When Mg8CuZn2 (C2/m, monoclinic) is calculated with r²SCAN, the Cu 3d projected DOS at the Fermi level (states/eV per Cu atom) is 0.036 and the Zn 3d projected DOS at the Fermi level (states/eV per Zn atom) is 0.003.
We ran r²SCAN on Pd4AgAu (Cmmm, orthorhombic) and found that its Pd 4d projected DOS at the Fermi level (states/eV per Pd atom) is 1.22, its Ag 4d projected DOS at the Fermi level (states/eV per Ag atom) is 0.092 and its Au 5d projected DOS at the Fermi level (states/eV per Au atom) is 0.32.